wurtzite ZnO with titanium substituted on 2.08% of cation sites and a compensating cation-vacancy concentration of 2.08% of cation sites, stress-free, one quasi-random Zn46TiO48 cell, single domain by DFT-PBEsol (remark: the same calculation in r2SCAN+rVV10 missed its lab check) -> piezoelectric coefficient d33 12.3 pm/V, piezoelectric coefficient d31 -6.2 pm/V, piezoelectric coefficient d15 -13.9 pm/V, d33,f piezo coefficient of a clamped thin film (c-axis direction) 6.01 pm/V
wurtzite ZnO with tin substituted on 4.17% of cation sites and a compensating cation-vacancy concentration of 4.17% of cation sites, stress-free, one quasi-random Zn44Sn2O48 cell, single domain by DFT-HSE06 (remark: the same calculation in r2SCAN+rVV10 missed its lab check) -> piezoelectric coefficient d33 21.0 pm/V, piezoelectric coefficient d31 -7.2 pm/V, piezoelectric coefficient d15 -9.4 pm/V, d33,f piezo coefficient of a clamped thin film (c-axis direction) 12.49 pm/V
FE-phase HfO2 (Pca21) with [Y] = 6.25% of cation sites, compensating [V_O] = 1.56% of O sites and the dopants filling consecutive cation c-planes one by one, stress-free, Hf30Y2O63 cell, single domain, axis 1 the long one and 3 along the polarization as counted from fluorite by r²SCAN+rVV10 (remark: not checked against measurements) -> piezoelectric coefficient d33 -2.2 pm/V, piezoelectric coefficient d31 -1.9 pm/V, piezoelectric coefficient d32 -2.2 pm/V, piezoelectric coefficient d15 -1.9 pm/V, piezoelectric coefficient d24 6.7 pm/V, d33,f piezo coefficient of a clamped thin film (c-axis direction) -3.55 pm/V
wurtzite AlN with Be on 25% of the cation sites and Ge on 25% of the cation sites, stress-free, one quasi-random Al24Be12Ge12N48 cell, single domain by DFT-HSE06 (remark: the same calculation in r2SCAN+rVV10 missed its lab check) -> piezoelectric coefficient d33 3.1 pm/V, piezoelectric coefficient d31 -1.2 pm/V, piezoelectric coefficient d15 -1.6 pm/V, d33,f piezo coefficient of a clamped thin film (c-axis direction) 2.46 pm/V
gadolinium-doped wurtzite Al0.67Sc0.33N (4.17% of cation sites), stress-free, one quasi-random Al30Sc16Gd2N48 cell, single domain by DFT-r2SCAN (remark: the same calculation in r2SCAN+rVV10 missed its lab check) -> piezoelectric coefficient d33 22.8 pm/V, piezoelectric coefficient d31 -8.3 pm/V, piezoelectric coefficient d15 -2.5 pm/V, d33,f piezo coefficient of a clamped thin film (c-axis direction) 12.20 pm/V
polar orthorhombic (Pca21) HfO2 with Al on 6.25% of the cation sites, compensating vacancies on 1.56% of the O sites and uncompensated vacancies on 1.56% of the O sites, stress-free, one quasi-random Hf30Al2O62 cell, single domain, axis 1 the long one and 3 along the polarization as counted from fluorite by DFT (LDA) (remark: not checked against measurements) -> piezoelectric coefficient d33 -2.2 pm/V, piezoelectric coefficient d31 -1.5 pm/V, piezoelectric coefficient d32 -1.6 pm/V, piezoelectric coefficient d15 -2.2 pm/V, piezoelectric coefficient d24 10.6 pm/V, d33,f piezo coefficient of a clamped thin film (c-axis direction) -3.19 pm/V
wz-GaN:Zn,Ta with 8.33% Zn and 4.17% Ta as percentages of all cation sites, stress-free, one quasi-random Ga42Zn4Ta2N48 cell, single domain by DFT-HSE06 (remark: the same calculation in r2SCAN+rVV10 missed its lab check) -> piezoelectric coefficient d33 3.1 pm/V, piezoelectric coefficient d31 -1.5 pm/V, piezoelectric coefficient d15 -2.9 pm/V, d33,f piezo coefficient of a clamped thin film (c-axis direction) 2.25 pm/V
wz-AlN:B,Gd with 16.7% B and 16.7% Gd as percentages of all cation sites, stress-free, one quasi-random Al32B8Gd8N48 cell, single domain by DFT-r2SCAN (remark: the same calculation in r2SCAN+rVV10 missed its lab check) -> piezoelectric coefficient d33 8.6 pm/V, piezoelectric coefficient d31 -3.9 pm/V, piezoelectric coefficient d15 -4.0 pm/V, d33,f piezo coefficient of a clamped thin film (c-axis direction) 5.43 pm/V
non-centrosymmetric orthorhombic ZrO2 (Pca2_1) with a cation-site Y fraction of 12.5%, a compensating O-site vacancy fraction of 3.12% and the dopants filling neighbouring cation sheets one at a time perpendicular to the a direction, stress-free, Zr28Y4O62 cell, single domain, axis 1 the long one and 3 along the polarization as counted from fluorite by DFT-HSE06 (remark: not checked against measurements; the polar phase is strongly distorted) -> piezoelectric coefficient d33 -1.7 pm/V, piezoelectric coefficient d31 0.7 pm/V, piezoelectric coefficient d32 -2.3 pm/V, piezoelectric coefficient d15 2.4 pm/V, piezoelectric coefficient d24 21.9 pm/V, d33,f piezo coefficient of a clamped thin film (c-axis direction) -2.26 pm/V
polar Pca2₁ HfO2 with cation-site fractions of 6.25% La and 3.12% Mo, stress-free, one quasi-random Hf29La2MoO64 cell, single domain, axis 1 the long one and 3 along the polarization as counted from fluorite by DFT-r2SCAN (remark: not checked against measurements) -> piezoelectric coefficient d33 -2.1 pm/V, piezoelectric coefficient d31 -9.0 pm/V, piezoelectric coefficient d32 -1.7 pm/V, piezoelectric coefficient d15 -5.3 pm/V, piezoelectric coefficient d24 6.3 pm/V, d33,f piezo coefficient of a clamped thin film (c-axis direction) -4.62 pm/V
wz-GaN:Mg,Nb with 33.3% Mg and 16.7% Nb as percentages of all cation sites, stress-free, one quasi-random Ga24Mg16Nb8N48 cell, single domain by DFT-r2SCAN (remark: the same calculation in r2SCAN+rVV10 missed its lab check) -> piezoelectric coefficient d33 11.9 pm/V, piezoelectric coefficient d31 -4.1 pm/V, piezoelectric coefficient d15 -2.4 pm/V, d33,f piezo coefficient of a clamped thin film (c-axis direction) 8.05 pm/V
boron-doped wurtzite AlN (8.33% of cation sites), stress-free, one quasi-random Al44B4N48 cell, single domain by DFT-HSE06 (remark: the same calculation in r2SCAN+rVV10 missed its lab check) -> piezoelectric coefficient d33 4.8 pm/V, piezoelectric coefficient d31 -2.0 pm/V, piezoelectric coefficient d15 -2.0 pm/V, d33,f piezo coefficient of a clamped thin film (c-axis direction) 3.66 pm/V
wz-GaN:Mg,W with 6.25% Mg and 2.08% W as percentages of all cation sites, stress-free, one quasi-random Ga44Mg3WN48 cell, single domain by DFT-PBEsol (remark: the same calculation in r2SCAN+rVV10 missed its lab check) -> piezoelectric coefficient d33 3.3 pm/V, piezoelectric coefficient d31 -1.7 pm/V, piezoelectric coefficient d15 -3.3 pm/V, d33,f piezo coefficient of a clamped thin film (c-axis direction) 2.42 pm/V
wurtzite AlN with Li on 12.5% of the cation sites and Ta on 12.5% of the cation sites, stress-free, one quasi-random Al36Li6Ta6N48 cell, single domain by DFT-HSE06 (remark: the same calculation in r2SCAN+rVV10 missed its lab check) -> piezoelectric coefficient d33 15.9 pm/V, piezoelectric coefficient d31 -5.5 pm/V, piezoelectric coefficient d15 -1.9 pm/V, d33,f piezo coefficient of a clamped thin film (c-axis direction) 9.74 pm/V
strontium-doped wurtzite Zn0.67Mg0.33O (8.33% of cation sites), stress-free, one quasi-random Zn28Mg16Sr4O48 cell, single domain by DFT-HSE06 (remark: the same calculation in r2SCAN+rVV10 missed its lab check) -> piezoelectric coefficient d33 15.9 pm/V, piezoelectric coefficient d31 -6.9 pm/V, piezoelectric coefficient d15 -10.4 pm/V, d33,f piezo coefficient of a clamped thin film (c-axis direction) 8.41 pm/V
hexagonal wurtzite Al0.75Sc0.25N with a cation-site Si fraction of 8.33% and an anion-site C fraction of 8.33%, stress-free, one quasi-random Al32Sc12Si4C4N44 cell, single domain by DFT-r2SCAN (remark: the same calculation in r2SCAN+rVV10 missed its lab check) -> piezoelectric coefficient d33 14.9 pm/V, piezoelectric coefficient d31 -5.3 pm/V, piezoelectric coefficient d15 -2.0 pm/V, d33,f piezo coefficient of a clamped thin film (c-axis direction) 9.51 pm/V
wurtzite ZnO with indium substituted on 12.5% of cation sites and a compensating cation-vacancy concentration of 6.25% of cation sites, stress-free, one quasi-random Zn39In6O48 cell, single domain by DFT-PBEsol (remark: the same calculation in r2SCAN+rVV10 missed its lab check; the gap is narrow, which makes responses unsure) -> piezoelectric coefficient d33 16.8 pm/V, piezoelectric coefficient d31 -7.0 pm/V, piezoelectric coefficient d15 -11.6 pm/V, d33,f piezo coefficient of a clamped thin film (c-axis direction) 9.09 pm/V
wurtzite GaN with Ca on 8.33% of the cation sites and Sn on 8.33% of the cation sites, stress-free, one quasi-random Ga40Ca4Sn4N48 cell, single domain by DFT-r2SCAN (remark: the same calculation in r2SCAN+rVV10 missed its lab check) -> piezoelectric coefficient d33 4.4 pm/V, piezoelectric coefficient d31 -2.0 pm/V, piezoelectric coefficient d15 -4.1 pm/V, d33,f piezo coefficient of a clamped thin film (c-axis direction) 3.06 pm/V
wz-GaN:Be,Hf with 12.5% Be and 12.5% Hf as percentages of all cation sites, stress-free, one quasi-random Ga36Be6Hf6N48 cell, single domain by DFT-PBEsol (remark: the same calculation in r2SCAN+rVV10 missed its lab check) -> piezoelectric coefficient d33 10.1 pm/V, piezoelectric coefficient d31 -4.1 pm/V, piezoelectric coefficient d15 -2.7 pm/V, d33,f piezo coefficient of a clamped thin film (c-axis direction) 6.69 pm/V
wurtzite Al0.83Sc0.17N with In on 16.7% of the cation sites, stress-free, one quasi-random Al32Sc8In8N48 cell, single domain by DFT-HSE06 (remark: the same calculation in r2SCAN+rVV10 missed its lab check) -> piezoelectric coefficient d33 9.3 pm/V, piezoelectric coefficient d31 -3.8 pm/V, piezoelectric coefficient d15 -3.5 pm/V, d33,f piezo coefficient of a clamped thin film (c-axis direction) 6.04 pm/V
wz-ZnO:Na,Ga with 4.17% Na and 4.17% Ga as percentages of all cation sites, stress-free, one quasi-random Zn44Na2Ga2O48 cell, single domain by DFT-HSE06 (remark: the same calculation in r2SCAN+rVV10 missed its lab check) -> piezoelectric coefficient d33 10.2 pm/V, piezoelectric coefficient d31 -4.9 pm/V, piezoelectric coefficient d15 -10.0 pm/V, d33,f piezo coefficient of a clamped thin film (c-axis direction) 5.50 pm/V
wz-ZnO:Na,Al with 16.7% Na and 16.7% Al as percentages of all cation sites, stress-free, one quasi-random Zn32Na8Al8O48 cell, single domain by DFT-HSE06 (remark: the same calculation in r2SCAN+rVV10 missed its lab check) -> piezoelectric coefficient d33 10.9 pm/V, piezoelectric coefficient d31 -5.0 pm/V, piezoelectric coefficient d15 -9.0 pm/V, d33,f piezo coefficient of a clamped thin film (c-axis direction) 5.88 pm/V
vacancy-compensated Mg-doped wurtzite Al0.67Sc0.33N (Mg on 12.5% of cation sites, vacancies on 4.17% of N sites), stress-free, one quasi-random Al26Sc16Mg6N46 cell, single domain by DFT-HSE06 (remark: the same calculation in r2SCAN+rVV10 missed its lab check) -> piezoelectric coefficient d33 36.4 pm/V, piezoelectric coefficient d31 -12.4 pm/V, piezoelectric coefficient d15 -2.3 pm/V, d33,f piezo coefficient of a clamped thin film (c-axis direction) 17.68 pm/V
polar orthorhombic (Pca21) Hf0.5Zr0.5O2 with Gd on 6.25% of the cation sites and F on 3.12% of the anion sites, stress-free, one quasi-random Hf15Zr15Gd2O62F2 cell, single domain, axis 1 the long one and 3 along the polarization as counted from fluorite by DFT-PBEsol (remark: not checked against measurements) -> piezoelectric coefficient d33 -2.3 pm/V, piezoelectric coefficient d31 -2.4 pm/V, piezoelectric coefficient d32 -2.4 pm/V, piezoelectric coefficient d15 -2.9 pm/V, piezoelectric coefficient d24 8.7 pm/V, d33,f piezo coefficient of a clamped thin film (c-axis direction) -3.91 pm/V
polar orthorhombic (Pca21) ZrO2 with Al on 6.25% of the cation sites and F on 3.12% of the anion sites, stress-free, one quasi-random Zr30Al2O62F2 cell, single domain, axis 1 the long one and 3 along the polarization as counted from fluorite by DFT-HSE06 (remark: not checked against measurements) -> piezoelectric coefficient d33 -1.6 pm/V, piezoelectric coefficient d31 -7.2 pm/V, piezoelectric coefficient d32 -2.0 pm/V, piezoelectric coefficient d15 -9.4 pm/V, piezoelectric coefficient d24 8.6 pm/V, d33,f piezo coefficient of a clamped thin film (c-axis direction) -3.80 pm/V
Pca2₁ ZrO2 with 12.5% Ti on the cation sites, stress-free, one quasi-random Zr28Ti4O64 cell, single domain, axis 1 the long one and 3 along the polarization as counted from fluorite by DFT-HSE06 (remark: not checked against measurements; uncertain, as one strain is very soft) -> piezoelectric coefficient d33 -6.2 pm/V, piezoelectric coefficient d31 -30.1 pm/V, piezoelectric coefficient d32 -3.6 pm/V, piezoelectric coefficient d15 -16.8 pm/V, piezoelectric coefficient d24 6.3 pm/V
Pca2₁ Hf0.5Zr0.5O2 with 3.12% Ti on the cation sites, stress-free, one quasi-random Zr16Hf15TiO64 cell, single domain, axis 1 the long one and 3 along the polarization as counted from fluorite by DFT-PBEsol (remark: not checked against measurements) -> piezoelectric coefficient d33 -2.3 pm/V, piezoelectric coefficient d31 -3.6 pm/V, piezoelectric coefficient d32 -2.6 pm/V, piezoelectric coefficient d15 -4.1 pm/V, piezoelectric coefficient d24 8.7 pm/V, d33,f piezo coefficient of a clamped thin film (c-axis direction) -4.20 pm/V
indium-doped wurtzite Al0.75Sc0.25N (4.17% of cation sites), stress-free, one quasi-random Al34Sc12In2N48 cell, single domain by DFT-r2SCAN (remark: the same calculation in r2SCAN+rVV10 missed its lab check) -> piezoelectric coefficient d33 12.7 pm/V, piezoelectric coefficient d31 -4.9 pm/V, piezoelectric coefficient d15 -2.7 pm/V, d33,f piezo coefficient of a clamped thin film (c-axis direction) 8.00 pm/V
polar orthorhombic Hf0.5Zr0.5O2 (S.G. 29, Pca21), 1.56% O site vacancies, uncompensated, stress-free, one quasi-random Hf16Zr16O63 cell, single domain, axis 1 the long one and 3 along the polarization as counted from fluorite by DFT-HSE06 (remark: not checked against measurements) -> piezoelectric coefficient d33 -2.2 pm/V, piezoelectric coefficient d31 -3.5 pm/V, piezoelectric coefficient d32 -1.9 pm/V, piezoelectric coefficient d15 -3.3 pm/V, piezoelectric coefficient d24 6.2 pm/V, d33,f piezo coefficient of a clamped thin film (c-axis direction) -3.80 pm/V
wurtzite AlN with an Y cation site fraction of 16.7% and every dopant column along c fully occupied, stress-free, Al40Y8N48 cell, single domain by DFT-HSE06 (remark: the same calculation in r2SCAN+rVV10 missed its lab check) -> piezoelectric coefficient d33 7.8 pm/V, piezoelectric coefficient d31 -3.3 pm/V, piezoelectric coefficient d15 -3.8 pm/V, d33,f piezo coefficient of a clamped thin film (c-axis direction) 5.45 pm/V
polar orthorhombic HfO2 whose cation sites are 6.25% Y and 3.12% Ti, with 1.56% of the O sites vacant to compensate, stress-free, one quasi-random Hf29Y2TiO63 cell, single domain, axis 1 the long one and 3 along the polarization as counted from fluorite by DFT-PBEsol (remark: not checked against measurements) -> piezoelectric coefficient d33 -1.6 pm/V, piezoelectric coefficient d31 -2.7 pm/V, piezoelectric coefficient d32 -1.8 pm/V, piezoelectric coefficient d15 -2.0 pm/V, piezoelectric coefficient d24 8.7 pm/V, d33,f piezo coefficient of a clamped thin film (c-axis direction) -3.06 pm/V
polar orthorhombic (Pca21) HfO2 with Ce on 6.25% of the cation sites, with the dopants filling adjacent cation planes in turn, normal to the polar phase's b axis, stress-free, Hf30Ce2O64 cell, single domain, axis 1 the long one and 3 along the polarization as counted from fluorite by r²SCAN+rVV10 (remark: not checked against measurements) -> piezoelectric coefficient d33 -2.7 pm/V, piezoelectric coefficient d31 -2.4 pm/V, piezoelectric coefficient d32 -1.8 pm/V, piezoelectric coefficient d15 -2.2 pm/V, piezoelectric coefficient d24 6.6 pm/V, d33,f piezo coefficient of a clamped thin film (c-axis direction) -4.05 pm/V